DFT results

With r2SCAN+rVV10, we obtain for the reaction MoCl5 → MoCl4* + Cl* at a full inhibitor layer of HCOOH (bound by HCOOH → CHO2* + ½ H2; 7.2 per nm²) on bare Mo(110) (1.54 nm² cell) (remark: the inhibitors move aside, over an unknown barrier) a Bader charge on the reacting Cl atom in the transition state of -0.60 e.